Ta2Nb2WC5 [R-3m] / PET-MAD-S 1.6 (machine-learned potential) / c44 195.7 GPa / Poisson's ratio νH in the Hill approximation 0.273 / longitudinal sound velocity vl (polycrystalline) 6.052 km/s / transverse wave speed cT in a polycrystalline solid 3.380 km/s / Debye temperature ΘD from the average sound velocity 503.1 K
FeCo2Ni [R-3m] / EAM (force field) / c44 49.36 GPa / Poisson's ratio νH in the Hill approximation 0.344 / longitudinal sound velocity vl (polycrystalline) 5.271 km/s / transverse wave speed cT in a polycrystalline solid 2.569 km/s / Debye temperature ΘD from the average sound velocity 384.6 K
Mo [Im-3m] / PBEsol / c44 105.2 GPa; vs lab value: C44 109.2 GPa (bcc, 298 K)
Sn6S5Se [P-3m1] / LDA / c44 56.21 GPa / Poisson's ratio νH in the Hill approximation 0.259 / longitudinal sound velocity vl (polycrystalline) 4.483 km/s / transverse wave speed cT in a polycrystalline solid 2.557 km/s / Debye temperature ΘD from the average sound velocity 295.5 K